[r2SCAN meta-GGA] IrTeCl (P3m1): net magnetic moment μ = 0.00 μ_B/atom
[r2SCAN meta-GGA] Ba2MgB6O12 (P-3m1): crystallographic density Dx = 3.61 g/cm^3, decomposition energy ΔEd (compound minus competing phases) = 95 meV/atom, atomisation energy per atom = 6.44 eV atom⁻¹